Computed values

Q: What does r2SCAN+rVV10 give for the reaction Si-O + NH3 → Si-NH2 + H-O of one molecule with one Si-O bond in porous methylated silica glass (SiCOH) containing two CH3 groups per three Si (modeled by Si<sub>27</sub>C<sub>18</sub>O<sub>45</sub>H<sub>54</sub>) (at one 1.62 Å bond picked as typical, with the attacked Si bonded to 3 O and 1 C, and the leaving O to 2 Si at an angle of 152° to the bond, with the molecule beside it, before it reacts) (remark: the glass is a bond-switching model)?
A: The distance between the attacked Si and the leaving O is 1.62 Å, the r(Si_attacked–N_molecule) is 4.03 Å, the separation of the migrating hydrogen from the molecule-derived nitrogen is 1.02 Å and the O(leaving)–H(transferred) distance is 3.93 Å.